Simulation summary

[PBE against the same mixture] W3Ni3C (Fd-3m), compare: mixture: formation energy from competing phases (GGA-PBE) = 65 meV/atom
[PBE against the same mixture] Ba3SrCuO5 (Cmcm), compare: mixture: formation energy from competing phases (GGA-PBE) = 37 meV/atom
[PBE against the same mixture] CuPdPtS3 (Imm2), compare: mixture: formation energy from competing phases (GGA-PBE) = 15 meV/atom
[PBE against the same mixture] Cs4SrCl6 (R-3c), compare: mixture: formation energy from competing phases (GGA-PBE) = -40 meV/atom
[PBE against the same mixture] CsGeF3 (R3m), compare: mixture: formation energy from competing phases (GGA-PBE) = 32 meV/atom
[PBE against the same mixture] zinc metasilicate (ZnSiO3) (Cmme), compare: mixture: formation energy from competing phases (GGA-PBE) = 30 meV/atom
[PBE against the same mixture] Au4BrCl3 (Pmm2), compare: mixture: formation energy from competing phases (GGA-PBE) = 5 meV/atom
[PBE against the same mixture] Li2AgF6 (P4_2/mnm), compare: mixture: formation energy from competing phases (GGA-PBE) = -3 meV/atom
[PBE against the same mixture] NbNi5Te2 (I4/mmm), compare: mixture: formation energy from competing phases (GGA-PBE) = 5 meV/atom
[PBE against the same mixture] LiPd2Si (Fm-3m), compare: mixture: formation energy from competing phases (GGA-PBE) = -30 meV/atom
[PBE against the same mixture] NaIn2PS2 (I-4m2), compare: mixture: formation energy from competing phases (GGA-PBE) = 19 meV/atom
[PBE against the same mixture] NaCaC9 (P-3m1), compare: mixture: formation energy from competing phases (GGA-PBE) = 26 meV/atom
[PBE against the same mixture] PtBrCl (P-1), compare: mixture: formation energy from competing phases (GGA-PBE) = 6 meV/atom
[PBE against the same mixture] CrO2F2 (Fdd2), compare: mixture: formation energy from competing phases (GGA-PBE) = -158 meV/atom
[PBE against the same mixture] NaLi2Ba3F9 (P6_3/mmc), compare: mixture: formation energy from competing phases (GGA-PBE) = 51 meV/atom
[PBE against the same mixture] BaPd4Ge4 (I422), compare: mixture: formation energy from competing phases (GGA-PBE) = 33 meV/atom
[PBE against the same mixture] LiAlC (Pnma), compare: mixture: formation energy from competing phases (GGA-PBE) = -11 meV/atom
[PBE against the same mixture] SrCaF4 (P4/mmm), compare: mixture: formation energy from competing phases (GGA-PBE) = 14 meV/atom
[PBE against the same mixture] ZrSiSb (P4/nmm), compare: mixture: formation energy from competing phases (GGA-PBE) = 32 meV/atom
[PBE against the same mixture] KNiBr3 (P6_3/mmc), compare: mixture: formation energy from competing phases (GGA-PBE) = 26 meV/atom
[PBE against the same mixture] Pb2S3 (Pnma), compare: mixture: formation energy from competing phases (GGA-PBE) = 146 meV/atom
[PBE against the same mixture] CsCo2As2 (I4/mmm), compare: mixture: formation energy from competing phases (GGA-PBE) = -109 meV/atom
[PBE against the same mixture] BeMnO2 (P-4m2), compare: mixture: formation energy from competing phases (GGA-PBE) = 24 meV/atom
[PBE against the same mixture] nickel(III) hydroxide (Ni(OH)3) (R3), compare: mixture: formation energy from competing phases (GGA-PBE) = -52 meV/atom
[PBE against the same mixture] dihafnium sulfide (Hf2S) (P6_3/mmc), compare: mixture: formation energy from competing phases (GGA-PBE) = -29 meV/atom
[PBE against the same mixture] Na3Li4Cu2Cl11 (P-1), compare: mixture: formation energy from competing phases (GGA-PBE) = 32 meV/atom
[PBE against the same mixture] Li2CdCl4 (P21/m), compare: mixture: formation energy from competing phases (GGA-PBE) = 26 meV/atom
[PBE against the same mixture] Hg2TiI6 (P-1), compare: mixture: formation energy from competing phases (GGA-PBE) = 47 meV/atom
[PBE against the same mixture] Tl2Cu2SnS4 (Ibam), compare: mixture: formation energy from competing phases (GGA-PBE) = 43 meV/atom
[PBE against the same mixture] lead ferrocyanide (Pb2Fe(CN)6) (P-3), compare: mixture: formation energy from competing phases (GGA-PBE) = 222 meV/atom